Calculated properties

At the DFT-r2SCAN level, a neutral Sn interstitial in PtNi2Sn4 [R-3m] (28-atom cell) shows a maximum host-atom displacement of 2.373 angstrom.